Simulation summary

boron nitride [F-43m], complex of carbon at the boron position and carbon at the boron position (CB–CB), charge -1, spin 1/2, about C1 symmetry, nucleus: B with 4 N at 1.55 to 1.61 Å, 2.65 Å from the atom with the most spin by PBEsol on HSE06 geometries (remark: this charge is never the stable one; the sign means little, as η is near 1) => e²qQ/h for ¹¹B 0.45 MHz